Computed values

We ran r2SCAN on Al$_{4}$BaO$_{7}$ [C2/c] (at 300 kelvin) and found that its heat-carrier mean free path (median) is 47 nm, its median velocity of the phonons responsible for heat conduction is 3.0 km s⁻¹ and its median heat-carrier lifetime is 16 ps. We ran r2SCAN+rVV10 on Ba$_{4}$As$_{2}$S [I$\bar{4}$2d] (at 600 kelvin) and found that its heat-carrier mean free path (median) is 7.4 nm, its median velocity of the phonons responsible for heat conduction is 1.7 km s⁻¹ and its median heat-carrier lifetime is 3.9 ps. We ran r2SCAN on TiCuLa$_{2}$S$_{5}$ [Cmc2$_{1}$] (at 300 kelvin) and found that its heat-carrier mean free path (median) is 45 nm, its median velocity of the phonons responsible for heat conduction is 2.6 km s⁻¹ and its median heat-carrier lifetime is 16 ps. When IrScBa$_{3}$O$_{6}$ [R$\bar{3}$c] (at 600 kelvin) is calculated with r2SCAN, the heat-carrier mean free path (median) is 14 nm, the median velocity of the phonons responsible for heat conduction is 2.6 km s⁻¹ and the median heat-carrier lifetime is 5.7 ps.